splitting of Al(CH$_3$)$_3$* into co-products Al(CH$_3$)$_2$* and CH$_3$* on the (321) face of molybdenum by harmonic transition-state theory on RPBE//rev-vdW-DF2 (remark: no saddle was found on the path) => log10 of the forward rate constant in s⁻¹ (200 °C) 11.7, log10 of the forward rate constant in s⁻¹ (300 °C) 12.0, log10 of the forward rate constant in s⁻¹ (400 °C) 12.1, log10 of the backward rate constant in s⁻¹ (300 °C, per site at unit coverages) 4.0, log10 of the reaction probability per collision from the gas (300 °C) 0.0
RhCl(PF3)2* → Rh(PF3)2* + Cl* on Rh(111) precovered with 10.2 Si/nm², slab area 1.57 × 10⁻¹⁴ cm² per cell by harmonic transition-state theory on r²SCAN+rVV10//rev-vdW-DF2 (remark: the same calculation in rev-vdW-DF2 missed its lab check on clean surfaces' barriers; an adsorbed state may be short-lived; it may split as it lands; no saddle, as the path falls straight to the products; the slab's lower magnetic state isn't used; may be too fast, as any rise to the separated fragments isn't counted) => log10 of the forward rate constant in s⁻¹ (200 °C) 10.6, log10 of the forward rate constant in s⁻¹ (300 °C) 10.9, log10 of the forward rate constant in s⁻¹ (400 °C) 11.1
the reaction N(CH3)2* + N2H4* → HN(CH3)2* + NH2NH* on N-terminated ε-TaN(10-11) by harmonic transition-state theory on RPBE//rev-vdW-DF2 => log10 of the forward rate constant in s⁻¹ (200 °C, per site at unit coverages) 9.4, log10 of the forward rate constant in s⁻¹ (300 °C, per site at unit coverages) 9.9, log10 of the forward rate constant in s⁻¹ (400 °C, per site at unit coverages) 10.3, log10 of the backward rate constant in s⁻¹ (300 °C, per site at unit coverages) 5.4
Al(CH$_3$)$_3$Br(a) → Al(CH$_3$)$_2$Br(a) + CH$_3$(a), Al$_3$Sc(111), Al/Sc termination by harmonic transition-state theory on RPBE//rev-vdW-DF2 (remark: an adsorbate has partly split; an earlier saddle may be higher) => log10 of the forward rate constant in s⁻¹ (200 °C) 8.1, log10 of the forward rate constant in s⁻¹ (300 °C) 8.7, log10 of the forward rate constant in s⁻¹ (400 °C) 9.2
Al(CH$_3$CH(CH$_2$)CH$_3$)2F* decomposition to Al(CH$_3$CH(CH$_2$)CH$_3$)F* and CH$_3$CH(CH$_2$)CH$_3$* on the Al-terminated (110) surface of Al$_3$Ti by harmonic transition-state theory on r²SCAN+rVV10//rev-vdW-DF2 (remark: the same calculation in rev-vdW-DF2 missed its lab check on barriers) => log10 of the forward rate constant in s⁻¹ (200 °C) 9.4, log10 of the forward rate constant in s⁻¹ (300 °C) 9.9, log10 of the forward rate constant in s⁻¹ (400 °C) 10.2, log10 of the backward rate constant in s⁻¹ (300 °C, per site at unit coverages) 9.1, log10 of the reaction probability per collision from the gas (300 °C) 0.0
the reaction NH3* → NH2* + H* on Si-terminated tetragonal MoSi2(112) by harmonic transition-state theory on optB88-vdW//rev-vdW-DF2 (remark: the same calculation in rev-vdW-DF2 missed its lab check on barriers) => log10 of the forward rate constant in s⁻¹ (200 °C) 5.0, log10 of the forward rate constant in s⁻¹ (300 °C) 6.3, log10 of the forward rate constant in s⁻¹ (400 °C) 7.2, log10 of the backward rate constant in s⁻¹ (300 °C, per site at unit coverages) -0.9, log10 of the reaction probability per collision from the gas (300 °C) -2.0
step in which adsorbed CHCHC(C)O and adsorbed O react to give adsorbed CCHC(C)O and adsorbed OH on Ru(10$\bar{1}$5) by harmonic transition-state theory on optB88-vdW//rev-vdW-DF2 (remark: the same calculation in rev-vdW-DF2 missed its lab check on barriers) => log10 of the forward rate constant in s⁻¹ (200 °C, per site at unit coverages) -0.2, log10 of the forward rate constant in s⁻¹ (300 °C, per site at unit coverages) 2.1, log10 of the forward rate constant in s⁻¹ (400 °C, per site at unit coverages) 3.8, log10 of the backward rate constant in s⁻¹ (300 °C, per site at unit coverages) 2.3
splitting of chemisorbed SiCl$_3$CH$_3$ into adsorbed SiCl$_2$CH$_3$ and a chlorine adatom on Si-terminated CoSi$_2$(111) by harmonic transition-state theory on rev-vdW-DF2 (remark: this method missed its lab check on barriers) => log10 of the forward rate constant in s⁻¹ (200 °C) 1.5, log10 of the forward rate constant in s⁻¹ (300 °C) 3.3, log10 of the forward rate constant in s⁻¹ (400 °C) 4.6, log10 of the backward rate constant in s⁻¹ (300 °C, per site at unit coverages) -1.8, log10 of the reaction probability per collision from the gas (300 °C) -9.6
CH$_3$* dissociation to CH$_2$* and H* on the Ir(111) surface at a precoverage of 7.8 CH$_3$ nm⁻², lateral cell area: 1.03 nm² by harmonic transition-state theory on rev-vdW-DF2 (remark: this method missed its lab check on clean surfaces' barriers) => log10 of the forward rate constant in s⁻¹ (200 °C) 11.4, log10 of the forward rate constant in s⁻¹ (300 °C) 11.7, log10 of the forward rate constant in s⁻¹ (400 °C) 12.0
the reaction SiH3F* → SiH3* + F* on Si-terminated MnP-type RhSi(011) (axes b < a < c) by harmonic transition-state theory on rev-vdW-DF2 (remark: this method missed its lab check on barriers; only an estimate, as no saddle converged) => log10 of the forward rate constant in s⁻¹ (200 °C) 11.3, log10 of the forward rate constant in s⁻¹ (300 °C) 11.6, log10 of the forward rate constant in s⁻¹ (400 °C) 11.8, log10 of the backward rate constant in s⁻¹ (300 °C, per site at unit coverages) 3.0, log10 of the reaction probability per collision from the gas (300 °C) -0.1
the reaction Al(CH3)Cl2* → Al(CH3)Cl* + Cl* on Al-terminated Al3Ta(110) by harmonic transition-state theory on r²SCAN+rVV10//rev-vdW-DF2 (remark: the same calculation in rev-vdW-DF2 missed its lab check on barriers) => log10 of the forward rate constant in s⁻¹ (200 °C) 6.8, log10 of the forward rate constant in s⁻¹ (300 °C) 7.9, log10 of the forward rate constant in s⁻¹ (400 °C) 8.6, log10 of the backward rate constant in s⁻¹ (300 °C, per site at unit coverages) 12.0, log10 of the reaction probability per collision from the gas (300 °C) 0.0
the reaction RuCp2* → Ru(cyclo[CCHCHCHCH])(Cp)* + H* on Al-terminated RuAl(100) precovered with 22.3 Ru per nm², 1.61 nm² cell by harmonic transition-state theory on rev-vdW-DF2 (remark: this method missed its lab check on clean surfaces' barriers; it may split as it lands; the barrier may be far too high, as the path may not begin at the reactant's lowest pose; the program warned about an electronic state; the search may have missed a lower arrangement of the layer; may be too fast, as any rise to the separated fragments isn't counted) => log10 of the forward rate constant in s⁻¹ (200 °C) 0.0, log10 of the forward rate constant in s⁻¹ (300 °C) 2.3, log10 of the forward rate constant in s⁻¹ (400 °C) 3.8
Mo(HBr)(NH$_2$)Br$_2$* → Mo(NH$_2$)Br$_2$* + HBr* on the Mo/N-terminated β-Mo$_2$N(001) surface by harmonic transition-state theory on optB88-vdW//rev-vdW-DF2 (remark: the same calculation in rev-vdW-DF2 missed its lab check on barriers) => log10 of the forward rate constant in s⁻¹ (200 °C) 8.7, log10 of the forward rate constant in s⁻¹ (300 °C) 9.5, log10 of the forward rate constant in s⁻¹ (400 °C) 10.0, log10 of the backward rate constant in s⁻¹ (300 °C, per site at unit coverages) 8.2
reaction SiCl2N(CH3)2* → N(CH3)2* + SiCl2* on Si/Ti-terminated C54-TiSi2(131) (axes a < b < c) by harmonic transition-state theory on RPBE//rev-vdW-DF2 => log10 of the forward rate constant in s⁻¹ (200 °C) 3.6, log10 of the forward rate constant in s⁻¹ (300 °C) 5.3, log10 of the forward rate constant in s⁻¹ (400 °C) 6.5, log10 of the backward rate constant in s⁻¹ (300 °C, per site at unit coverages) -2.2
elementary step *C$_2$H$_5$ → *C$_2$H$_4$ + *H on the Ni/Si-terminated (010) facet of NiSi in the cell setting with b < a < c by harmonic transition-state theory on r²SCAN+rVV10//rev-vdW-DF2 (remark: the same calculation in rev-vdW-DF2 missed its lab check on barriers) => log10 of the forward rate constant in s⁻¹ (200 °C) -0.5, log10 of the forward rate constant in s⁻¹ (300 °C) 1.7, log10 of the forward rate constant in s⁻¹ (400 °C) 3.3, log10 of the backward rate constant in s⁻¹ (300 °C, per site at unit coverages) -3.5
surface reaction AlH$_2$(N(CH$_3$)$_3$)(ads) → AlH$_2$(ads) + N(CH$_3$)$_3$(ads) on Ni(111) by harmonic transition-state theory on rev-vdW-DF2 (remark: this method missed its lab check on barriers; only an estimate, as no saddle converged; a reactant or product has no intact minimum; further bonds break past the saddle) => log10 of the forward rate constant in s⁻¹ (200 °C) 0.7, log10 of the forward rate constant in s⁻¹ (300 °C) 2.7, log10 of the forward rate constant in s⁻¹ (400 °C) 4.0
step in which adsorbed HCOOH and adsorbed F react to give adsorbed HCOO and adsorbed HF on W(110) by harmonic transition-state theory on optB88-vdW//rev-vdW-DF2 (remark: the same calculation in rev-vdW-DF2 missed its lab check on barriers) => log10 of the forward rate constant in s⁻¹ (200 °C, per site at unit coverages) 8.7, log10 of the forward rate constant in s⁻¹ (300 °C, per site at unit coverages) 9.8, log10 of the forward rate constant in s⁻¹ (400 °C, per site at unit coverages) 10.5
the reaction Ti(NH2)(Cp)* → Ti(NH2)* + (Cp)* on N/Ti-terminated TiN(100) by harmonic transition-state theory on rev-vdW-DF2 (remark: this method missed its lab check on barriers) => log10 of the forward rate constant in s⁻¹ (200 °C) -9.1, log10 of the forward rate constant in s⁻¹ (300 °C) -5.2, log10 of the forward rate constant in s⁻¹ (400 °C) -2.4, log10 of the backward rate constant in s⁻¹ (300 °C, per site at unit coverages) 11.4
Ni–ring bond cleavage in Ni(cyclo[CCHCHCHCH])(NO)* yielding Ni(NO)* and cyclo[CCHCHCHCH]* on an Al/Ni-terminated NiAl(110) slab by harmonic transition-state theory on optB88-vdW//rev-vdW-DF2 (remark: the same calculation in rev-vdW-DF2 missed its lab check on barriers; the barrier may be too low, as DFT didn't follow the whole path; DFT didn't follow the whole path) => log10 of the forward rate constant in s⁻¹ (200 °C) -2.8, log10 of the forward rate constant in s⁻¹ (300 °C) 0.0, log10 of the forward rate constant in s⁻¹ (400 °C) 2.0, log10 of the backward rate constant in s⁻¹ (300 °C, per site at unit coverages) 5.8
the reaction NH2* + O* → NH* + OH* on Al/Rh-terminated RhAl(110) by harmonic transition-state theory on RPBE//rev-vdW-DF2 => log10 of the forward rate constant in s⁻¹ (200 °C, per site at unit coverages) 1.5, log10 of the forward rate constant in s⁻¹ (300 °C, per site at unit coverages) 3.5, log10 of the forward rate constant in s⁻¹ (400 °C, per site at unit coverages) 4.9, log10 of the backward rate constant in s⁻¹ (300 °C, per site at unit coverages) 4.5
surface decomposition of H$_2$O* to OH* + H* on the Al termination of θ-CuAl$_2$(001) by harmonic transition-state theory on RPBE//rev-vdW-DF2 => log10 of the forward rate constant in s⁻¹ (200 °C) 10.1, log10 of the forward rate constant in s⁻¹ (300 °C) 10.6, log10 of the forward rate constant in s⁻¹ (400 °C) 10.9, log10 of the backward rate constant in s⁻¹ (300 °C, per site at unit coverages) 2.6, log10 of the reaction probability per collision from the gas (300 °C) -2.8